{"formula": "Ni at the Σ9 (221)[1-10] symmetric tilt grain boundary in fcc Cu", "case": "most stable site, one solute atom per 0.77 nm²", "xc": "r2SCAN", "shortest Ni-Cu distance from the solute [Å]": 2.44, "Bader charge of the Ni solute [e]": -0.08, "Voronoi volume of the Ni solute [Å³]": 11.1}